Simulation summary

- HoFe3Cu2 (space group P6/mmm, no. 191): DFT-HSE06 net magnetic moment 2.06 μB/atom
- CrAl8 (space group I4/mmm): PBEsol+SOC net magnetic moment 0.26 μB/atom